Ba2OSnSr [P4/mmm, No. 123] | PBEsol | lowest optical-branch frequency at the BZ center (negative for an imaginary mode) 50.48 1/cm
CuLaSr [Cmcm, No. 63] | HSE06 | ΔE_f -0.07 eV per atom
CaInLaZn3 [P3m1, No. 156] | MACE-MPA-0 (machine-learned potential) | Hill shear modulus 28.39 GPa | Young's modulus E in the Hill approximation 69.70 GPa | elastic stiffness c11 97.78 GPa | elastic stiffness c12 30.74 GPa | elastic stiffness c13 23.32 GPa | elastic stiffness c33 52.91 GPa
Ba2O6SnZr [Fm-3m, No. 225] | r²SCAN | volume 14.5 Å³ per atom